With PBE+U, we obtain for Mn4BiB3O10 (space group Cm) an E_form of -2.3 eV/atom.
With r2SCAN+rVV10, we obtain for TaNbP2 (space group Imm2) (Imm2 order with 33% unlike pairs) (remark: doubtful: it includes the strain energy of another functional's geometry) an E_form of -1.1 eV/atom.